1. Ge5Si (space group P31m, no. 157), point defect P_Si, 1 in 6: DFT (PBEsol) calculated gap between the highest occupied and lowest unoccupied levels 0.000 eV
2. InPd2Y2 (100) (space group P4/mbm, no. 127), 11.5 Å film: hybrid DFT (HSE06) calculated band gap 0.0 eV